compound & theory & remark & energy change of the surface reaction, each species adsorbed on its own [eV] \\
\hline
the reaction SiO* → O* + Si* on Mo(111) & r2SCAN+rVV10//rev-vdW-DF2 & not checked against measurements & -0.50 \\